{"formula": "BaMgInSn2", "sg": "I-4m2", "xc": "LDA", "density of states N(E) averaged over approximately EF ± 0.2 eV [states/eV per atom]": 0.346}
{"formula": "RuTaHf2", "sg": "P4/mmm", "xc": "SevenNet-l3i5 (machine-learned potential)", "elastic stiffness constant C44 [GPa]": 10.69, "isotropic Poisson ratio (VRH)": 0.450, "longitudinal wave speed cL in a polycrystal [km s⁻¹]": 3.418, "polycrystalline transverse sound velocity [km s⁻¹]": 1.029, "θD from elastic constants [K]": 131.2}
{"formula": "Al2RhRu2Nb", "sg": "P4mm", "xc": "PBEsol", "bulk modulus B [GPa]": 219}
{"formula": "Ba4LiB3N6", "sg": "Im-3m", "xc": "PBEsol", "volume [Å³ per atom]": 16.8}